DFT results

* C5FeO5 in #15, at 2 GPa: rVV10 mean electron effective mass 4.40 m_e
* Ga3Se2S in P3m1, +1.5% biaxial strain in the (0001) plane: rev-vdW-DF2 mean electron effective mass 0.11 m_e
* SnZnSSe in P63mc: SCAN mean electron effective mass 0.84 m_e
* Mg6TiO8 in #225, +2% uniaxial strain along [001], other dimensions held: LAK (remark: doubtful) mean electron effective mass 3.23 m_e